Calculated properties

## InGaZnO4 (P2/m), Sb on Ga's site, Ga and Zn ordered in rows, charge +1, spin 1/2, about Cs symmetry, nucleus: O with 1 Ga at 1.91 Å, 2 Zn at 2.06 Å and 1 Sb at 2.15 Å, 2.15 Å from the atom with the most spin
HSE06 results
remark: this charge is never the stable one
spin-up minus spin-down p occupation in the atom's PAW sphere: 0.050 electrons

## Si dangling bond with three Si back-bonds in the near-interface region of Si(001) covered by HfO$_{2}$, 0.7 Å into the Si from interface 2, the lower (001) face of Si against HfO2, total charge 0, reaction: Si• + NH3 → Si-NH2 + H
LC-ωPBE + transition-state theory with a kT/h prefactor results
remark: one path at one site in one model; the released atom ends up bonded, not free; more than one step, with one saddle converged; not checked against measurements
lg(k$_{f}$/s⁻¹), ZPE-corrected, at 125 °C: 2.2
lg(k$_{f}$/s⁻¹), ZPE-corrected, at 400 °C: 6.8
base-10 logarithm of the reverse rate constant (s⁻¹) including zero-point energy at 125 °C: -0.8
base-10 logarithm of the reverse rate constant (s⁻¹) including zero-point energy at 400 °C: 5.0